| Formula | Space group | System | Method | Remark | ΔE_sub [eV] |
|---|---|---|---|---|---|
| majindeite (Mo3Mg2O8) | - | Te-on-Mg substitution (Te(Mg)) (4-fold site), site fraction 1/4 | DFT-r2SCAN | doubtful: this method may have relaxed the cell to another structure than the given one | 8.5 |
| Hf3Zn3N | Fd-3m | Sr substituting for Hf, 1 in 12 | DFT-HSE06 | - | 2.4 |
| Te3As4 | R-3m | P-on-As substitution (P(As)) (3-fold site), site fraction 1/16 | HSE06+D3(BJ) | - | 0.3 |
| sodium borohydride | P4_2/nmc | Ga-on-B substitution (Ga(B)), site fraction 1/8 | r²SCAN+rVV10 | doubtful: it includes the strain energy of another functional's geometry | 1.8 |
| padmaite (BiPdSe) | - | Pt-on-Pd substitution (Pt(Pd)), site fraction 1/8 | optB88-vdW | doubtful: it includes the strain energy of another functional's geometry | 0.1 |
| BaSi4O9 | P-6c2 | W substituting for Si (4-fold site), 1 in 8 | DFT-r2SCAN | - | 5.3 |
| Sr2Pt3Al4Ge | P-4m2 | Sn substituting for Ge, 1 in 4 | MACE-MPA-0 (machine-learned potential) | - | 0.3 |
| ZnAl2O4 spinel | Fd-3m | Nb substituting for Al, 1 in 8 | DFT-r2SCAN | - | 4.1 |
| NiCrZnO4 | Imma | N-on-O substitution (N(O)) (next to 1 Cr, 2 Ni and 1 Zn), site fraction 1/16 | DFT-PBEsol | - | 2.7 |
| Ga2S2Te | I4_1md | Li-on-Ga substitution (Li(Ga)), site fraction 1/12 | DFT-r2SCAN | - | 0.5 |
| MgLa4Zn3 | Pmmm | Ca substituting for La (next to 6 La, 2 Mg and 6 Zn), 1 in 16 | DFT-HSE06 | - | 0.3 |
| Pb4Cd2SnTe7 | Cm | Ga substituting for Pb (site 2 of 4), 1 in 12 | DFT (LDA) | - | 0.4 |